Simulation summary

formula  space group  method  remark  net magnetic moment μ [Bohr magnetons per atom]
Mo₅As₂P₄  #187  r²SCAN  -  0.00
NiAg₄O  #139  r²SCAN  -  0.00
Sr2NiNbO6  I4/m  r2SCAN+U  the magnetic order is undecided  0.10
La₂ScPdGa  #65  r²SCAN  -  0.00